DFT results

DFT-r2SCAN predicts that tetragonal Ca2Pd3InGe4 [P-4m2] has an interband part of Im ε(ω) at a photon energy of 3 eV of 11 and an interband part of Im ε(ω) at a photon energy of 5 eV of 7.0. DFT-r2SCAN predicts that monoclinic CuAu2 [C2/m] has an interband part of Im ε(ω) at a photon energy of 0.5 eV of 48, an interband part of Im ε(ω) at a photon energy of 0.75 eV of 27, an interband part of Im ε(ω) at a photon energy of 1 eV of 13, an interband part of Im ε(ω) at a photon energy of 1.25 eV of 5.3, an interband part of Im ε(ω) at a photon energy of 1.5 eV of 2.9 and an interband part of Im ε(ω) at a photon energy of 2 eV of 6.5. DFT-r2SCAN predicts that SrMg5Ga2 [Immm] has an interband part of Im ε(ω) at a photon energy of 3 eV of 12 and an interband part of Im ε(ω) at a photon energy of 5 eV of 2.2. DFT-r2SCAN gives tetragonal Ca2LaSn [P4/mmm] an interband part of Im ε(ω) at a photon energy of 3 eV of 8.5 and an interband part of Im ε(ω) at a photon energy of 5 eV of 8.6. DFT-r2SCAN predicts that tetragonal ScZr2InB [P4/mmm] has an interband part of Im ε(ω) at a photon energy of 3 eV of 19 and an interband part of Im ε(ω) at a photon energy of 5 eV of 10. DFT-r2SCAN gives monoclinic Ag7In4Ga [C2/m] an interband part of Im ε(ω) at a photon energy of 0.5 eV of 111, an interband part of Im ε(ω) at a photon energy of 0.75 eV of 74, an interband part of Im ε(ω) at a photon energy of 1 eV of 56, an interband part of Im ε(ω) at a photon energy of 1.25 eV of 45, an interband part of Im ε(ω) at a photon energy of 1.5 eV of 36 and an interband part of Im ε(ω) at a photon energy of 2 eV of 22. DFT-r2SCAN gives orthorhombic Mg2Au5Ga [Pbam] an interband part of Im ε(ω) at a photon energy of 0.5 eV of 89, an interband part of Im ε(ω) at a photon energy of 0.75 eV of 41, an interband part of Im ε(ω) at a photon energy of 1 eV of 43, an interband part of Im ε(ω) at a photon energy of 1.25 eV of 35, an interband part of Im ε(ω) at a photon energy of 1.5 eV of 24 and an interband part of Im ε(ω) at a photon energy of 2 eV of 15. DFT-r2SCAN predicts that tetragonal ordered Zr0.75Ti0.25Rh [P4/mmm] has an interband part of Im ε(ω) at a photon energy of 3 eV of 15 and an interband part of Im ε(ω) at a photon energy of 5 eV of 12. DFT-r2SCAN predicts that LaRhAg2 [I4/mmm] has an interband part of Im ε(ω) at a photon energy of 3 eV of 16 and an interband part of Im ε(ω) at a photon energy of 5 eV of 8.7. DFT-r2SCAN gives hexagonal YNi4Cu [P-6m2] an interband part of Im ε(ω) at a photon energy of 3 eV of 11 and an interband part of Im ε(ω) at a photon energy of 5 eV of 5.8. r²SCAN+rVV10 gives tetragonal BaCuBiSb [P4/nmm] an interband part of Im ε(ω) at a photon energy of 0.5 eV of 28, an interband part of Im ε(ω) at a photon energy of 0.75 eV of 11, an interband part of Im ε(ω) at a photon energy of 1 eV of 3.7, an interband part of Im ε(ω) at a photon energy of 1.25 eV of 1.7, an interband part of Im ε(ω) at a photon energy of 1.5 eV of 1.4 and an interband part of Im ε(ω) at a photon energy of 2 eV of 3.4. DFT-r2SCAN predicts that cubic Y4FeGa12 [Im-3m] has an interband part of Im ε(ω) at a photon energy of 3 eV of 17 and an interband part of Im ε(ω) at a photon energy of 5 eV of 7.5.